Computed values

compound  space group  theory  result
rhombohedral La₂PbTiO₆  No. 146  LDA  calculated smallest direct gap 2.583 eV
tetragonal FePd₃Ni₄  No. 139  r2SCAN  lowest optical phonon at the zone centre (negative if imaginary) 111.6 cm⁻¹